First-principles data

crystal & symmetry & case & theory & result & expt. \\
\hline
GaNi & P213, #198 & - & DFT (r2SCAN) & net moment 0.00 μB/atom & - \\
LiSrSb & Pnma & - & hybrid DFT (HSE06) & energy of formation -1.09 eV/atom & - \\
KNaTiO3 & I4mm & - & DFT (r2SCAN) & static permittivity 26.7 & - \\
SiO2 & C2/m & - & r2SCAN, of the electrons alone, at long wavelengths & birefringence 0.016; refractive index 1.547 & SiO2 (amorphous): refractive index = 1.46 (glass); SiO2 (phase not stated): size of the birefringence = 0.009 \\
Nb2SnCCl2 & P-3m1, #164 & wavelength: 633, thickness: 10 & PBEsol, for the best-conducting or the mean polarisation & energy of the lowest plasmon for the best-conducting or the mean polarisation 9.88 eV & - \\
NbRbS2 & R3m, #160 & gap: HSE06, wavelength: 589, thickness: 500 & r2SCAN+rVV10 with independent particles and HSE06's gap & electronic permittivity by independent particles 10.49 & - \\
RbLiPb2Te3 & P-6m2 & - & hybrid DFT (HSE06) & computed least direct gap 1.87 eV & - \\
BeNiSi & Pnma, #62 & - & DFT (r2SCAN) & density 5.24 g/cm³; cohesive energy 4.66 eV/atom; states at Fermi level 0.137 per eV per atom & - \\
RbVMoO6 & Cc & - & r2SCAN, of the electrons alone, at long wavelengths & refractive index 2.210; birefringence 0.130 & - \\
Lu2BC2 & I4/mmm, #139 & wavelength: 633, thickness: 10 & DFT-PBE & chroma C* 6; share of sunlight that a flat surface absorbs 58 %; share of daylight that a film 10 nm thick passes 44 %; width of the hyperbolic range of photon energy 0.00 eV & - \\
LiInSi2O6 & C2/c & - & r2SCAN+rVV10 & energy of formation -2.70 eV/atom & - \\
Al2InLu & P4/mmm, #123 & - & DFT-PBE & volume 20.3 Å³/atom & - \\
TiPt2S6 & P-3m1, #164 & - & r2SCAN+rVV10 & volume 19.2 Å³/atom & - \\
CdAuSb & F-43m, #216 & - & DFT (r2SCAN) & phonon-limited resistivity at 300 K along the best direction in r2SCAN 24.03 μΩ cm & - \\
BiZnSrSb & I4/mmm, #139 & - & r2SCAN+rVV10 & energy of formation -0.64 eV/atom & - \\
MgTi5Sb2O16 & Cmmm & - & DFT (r2SCAN) & density 4.91 g/cm³; cohesive energy 5.94 eV/atom & - \\
CaRh6Si4 & P-6m2 & - & DFT (r2SCAN) & density 8.08 g/cm³; cohesive energy 5.81 eV/atom; states at Fermi level 0.317 per eV per atom & - \\
bromine trifluoride & P212121, #19 & - & r2SCAN+rVV10 & net moment 0.00 μB/atom & - \\
MgCN2 & P63/mmc & - & DFT (r2SCAN) & energy of formation -0.75 eV/atom & MgCN2 (R-3m): formation enthalpy = -61 kcal/mol (298 K) \\
lithium hexafluoroaluminate & R-3c, #167 & - & r2SCAN+rVV10 & density 2.32 g/cm³; energy above competing phases 52 meV/atom; cohesive energy 4.85 eV/atom & - \\
SnSrF4 & P4/nmm, #129 & - & DFT (r2SCAN) & energy of formation -3.31 eV/atom & - \\
PdRu2Zr3 & Cmmm, #65 & - & DFT-PBE & density 8.99 g/cm³; energy above competing phases 45 meV/atom; cohesive energy 6.58 eV/atom; states at Fermi level 0.68 per eV per atom & - \\
KSbS2 & C2/c, #15 & - & an optimally tuned hybrid (PBE-based, with a spin-orbit correction) & computed excess of the least direct gap over the band gap, by the optimally tuned hybrid 0.00 eV & - \\
Au3Cd & Pm-3m & - & DFT-PBEsol & phonon-limited resistivity at 300 K 5.8 μΩ cm & - \\